Calculated properties

Calculations on La/Ta co-substituted Pca2₁ ZrO₂ (La on 12.5% of cation sites, Ta on 12.5% of cation sites) (stress-free, one quasi-random Zr24La4Ta4O64 cell, uniform polarization reversal through the tetragonal structure) with r2SCAN (remark: not checked against measurements; the polar phase is strongly distorted) yield a ferroelectric switching energy barrier of 23.1 meV per formula unit, a ΔE between final and initial polarization states, E_final − E_initial, with dopants kept on their original sites of 3.8 meV per formula unit and a half the switched polarization along c of 33.4 μC/cm2. Calculations on an ordered monolayer of the phosphonic acid C12H11O3P (R-PO(OH)2 → RPO3H* + ½ H2, R = biphenyl-4-yl) on bare TiN(100) (3.74 molecules per nm², 1 per cell) with BEEF-vdW on rev-vdW-DF2 geometries (remark: not checked against measurements) yield an average reaction energy per adsorbate (uncoated surface and gas as reference, negative = favourable) of -3.18 eV and a bare-substrate work function of 3.15 eV. Calculations on an adlayer of PhMe on Mo(110) (1.12 nm² cell) with rev-vdW-DF2 (remark: not checked against measurements; a forced packing, past saturation) yield a ΔE_ads per adsorbate (mean, 3.6 nm^-2, negative = exothermic) of -1.19 eV. Calculations on gaseous SrBr⁺ (singlet, cation of: strontium monobromide) with ωB97X-D3(BJ) yield a Hirshfeld charge on Sr of 1.31 e and a Hirshfeld charge on Br of -0.31 e. With harmonic transition-state theory on optB88-vdW//rev-vdW-DF2, we obtain for the reaction Al(CH3)(Cp)* → Al(Cp)* + CH3* on Al/Ni-terminated NiAl(110) (remark: the same calculation in rev-vdW-DF2 missed its lab check on barriers) a log10(k1/s⁻¹), forward step, T = 200 °C of 8.1, a log10(k1/s⁻¹), forward step, T = 300 °C of 8.8, a log10(k1/s⁻¹), forward step, T = 400 °C of 9.2 and a log10 of the reverse rate constant in s⁻¹ at 300 °C, per site at unit coverages of 10.3. Calculations on transition state 1 in the aqueous-phase Si–O scission of the SiO₂ model cluster SiF₃-OSi(OH)₃ by HCl (3 further explicit waters, etchant at 1 mol/L, its parts already together, associative path; at this point: Si-Cl forms and Si-O forms) with ωB97M-V/SMD//B3LYP-D4 yield a Wiberg index of the scissile Si–O bond to the leaving group of 0.68, an IAO-derived charge of the silicon center of 1.92 e and an IAO atomic charge on the departing O atom of -1.02 e. With transition-state theory on ωB97M-V//r2SCAN+rVV10, we obtain for H2 adsorbed on methylated amorphous SiO2 (a model of SiOCH), with 2.8 Si-CH3 and 1.4 OH per nm², carrying the product of O-H* + Mo(NtBu)2(NMe2)2 → O-Mo(NtBu)2(NMe2)* + HNMe2 (1.45 nm² cell) (remark: not checked against measurements; one patch of a glass that a learned potential made; the reference surface relaxed to a lower form; the slab may have a lower form) a log10(k_des/s⁻¹) for molecular desorption at 350 °C of 13.0 and a log10(k_des/s⁻¹) for molecular desorption at 450 °C of 13.0. Calculations on interfacial S in the Cu(111)/Ti-TiN(111) coincidence interface (Ti-terminated TiN) (one solute atom per 0.66 nm², matched at 4:3 surface cells, rotated by 30°, TiN strained by -2.4% and -2.4%) with r2SCAN (remark: not checked against measurements; an idealized interface, with no sites tried inside the TiN; the conductor would break within itself first) yield a solute free-surface segregation energy, Cu fracture surface vs bulk Cu substitutional site (negative if favourable) of -2.21 eV. Calculations on the band of the Ge-H stretch of GeH bonded to three Si (one mode per cell) at the reacting site before the step Cl* + H* → HCl(g) (at neighbouring atoms of two dimers in one row (Si-Cl and Ge-H)) on 2×1 Si(001) surface (clean except at the reaction site) (2.4 nm² cell) with PBEsol (remark: not checked against measurements) yield a surface-normal component of the infrared intensity per cell of 13 km/mol. With r2SCAN+rVV10, we obtain for a free-standing (100) film of 6 cation layers cut from rutile (P42/mnm) SnO2 (at -2% biaxial strain, bare) (remark: not checked against measurements) an in-plane stress along the 3.14 Å cell edge in the bulk crystal at the same strain (tensile positive) of -8.08 GPa, a transverse in-plane stress in an equally strained bulk crystal (⊥ to the cell's 3.14 Å side, tension taken as positive) of -3.23 GPa, a magnitude of the in-plane shear stress along the 3.14 Å cell edge in the bulk crystal at the same strain of 0.01 GPa, a surface stress along the 3.14 Å cell edge (tensile positive) of 4.84 N/m, a transverse surface stress (90° to the 3.14 Å cell axis, tensile > 0) of 0.43 N/m and a magnitude of the shear component of the surface stress along the 3.14 Å axis of 0.00 N/m. Calculations on single Sb atom on freestanding 1T-TiS₂ monolayer with one S vacancy in the top S layer with RPBE on r2SCAN+rVV10 geometries (remark: not checked against measurements) yield a crossing barrier from the upper face to the lower face, with the landed adatom as initial state of 2.85 eV and an activation energy for passing through the sheet from below, starting from the landing site of 2.19 eV. With r2SCAN+rVV10, we obtain for B2H6 adsorbed on a free monolayer of MoS2, with one top S in 16 missing (coverage 0.72 per nm², intact) (remark: not checked against measurements) an adsorption energy, defined as E(adsorbate/surface) − E(surface) − E(free adsorbate) of -0.26 eV. Calculations on In substituting for Mg in rock salt MgO (charge +1) with PBEsol yield an In–O distance to the 6 nearest O neighbors of 2.14 Å and a radial force constant kr between In and each of its 6 nearest O neighbours of 6.2 eV/Å². With LAK on r2SCAN geometries, we obtain for an O atom (bonded to 2 Ga and 1 Zn; 3.57 Å from the defect) at an O vacancy (charge 0; the missing O was bonded to 1 In, 1 Ga and 1 Zn; nearest metals Ga at 1.5 Å, Zn at 1.8 Å, In at 1.8 Å, In at 3.4 Å and Zn at 3.4 Å) in a-InGaZnO₄ model prepared by cooling at 3 K/ps (remark: such values missed their lab check; a learned potential made the glass) an electric quadrupole coupling constant C_Q of the O-17 nucleus of 4.21 MHz. With transition-state theory on r2SCAN+rVV10, we obtain for triethylaluminium adsorbed on NH₂/NH-terminated amorphous Si₃N₄ (4.3 NH₂/nm², 4.3 NH/nm²) (1.16 nm² cell, gas at 10 Pa) (remark: not checked against measurements; one patch of a glass that a learned potential made; the slab has a lower form) a log10 θ_mol,eq (fractional, non-reactive) at 250 °C of 0.0. With RPBE + a wind-force scattering model, we obtain for the jump of one solute Sb atom into a neighboring W vacancy in W (Im-3m) (2.74 Å jump with fractional vector 0.5, 0.5, 0.5) (remark: the same calculation in r2SCAN missed its lab check; its sign is often wrong in transition metals) a wind effective charge–resistivity product K for current along the hop direction (negative if the atom is pushed with the electrons) of 61 μΩ·cm.